Simulation summary

At the HSE06 level, a Zr substitutional on Nb (Zr_{Nb}) (site 1 of 3) in trigonal V2Nb3C2N3 in P3m1 (1/12 substitution) shows a mean density of states in a window of roughly ±0.4 eV centred on E_F of 0.384 states/eV per atom.
According to r2SCAN, a thin (001)-oriented layer of Ta-Rh compound TaRh2 (t ≈ 12 Å, outermost Rh atoms replaced with Co) has a workfunction of 3.91 eV.
According to PBEsol, a neutral O vacancy (site 4 of 8) in W3MoO8 in Cm (36-atom cell) has a mean density of states in a window of roughly ±0.4 eV centred on E_F of 0.311 states/eV per atom.
According to HSE06, the (100) surface of Au4GaSnSb2 in I4/mmm (8.4 Å film) (remark: doubtful: it includes the strain energy of another functional's geometry) has an E_surf of 0.33 J m-2.